{"compound": "Cu3Zn(OH)6Cl2", "space_group": "R-3m", "method": "DFT-r2SCAN", "phonon contribution to the Helmholtz free energy (T = 50 K) [meV/atom]": 141, "phonon contribution to the Helmholtz free energy (T = 100 K) [meV/atom]": 140, "phonon contribution to the Helmholtz free energy (T = 200 K) [meV/atom]": 131, "phonon contribution to the Helmholtz free energy (T = 298 K) [meV/atom]": 117, "phonon contribution to the Helmholtz free energy (T = 600 K) [meV/atom]": 42, "phonon contribution to the Helmholtz free energy (T = 1000 K) [meV/atom]": -104}